DFT results

r²SCAN+SOC predicts that ordered Ge0.5Si1.5C3 (Cm, #8) has a density of states within about 0.2 eV of the Fermi level of 0.140 states/eV per atom.
SevenNet-l3i5 (machine-learned potential) gives Ru3Rh2Pt (P3m1, #156) a bulk modulus of 277 GPa.
vdW-DF-cx predicts that Rh2CuSi (Fm-3m, #225) has a density of states within about 0.2 eV of the Fermi level of 0.375 states/eV per atom and a mean Fermi velocity of 5.351 10⁵ m/s.
r²SCAN+D3(BJ) predicts that TiMo2Se6 (P3m1, #156) (under biaxial strain of -1.5% in the (0001) plane, other dimensions fixed) has a density of states within about 0.2 eV of the Fermi level of 0.137 states/eV per atom, an energy relative to the unstrained cell of 6.477 meV/atom and a mean in-plane stress, positive in tension of -3.431 GPa.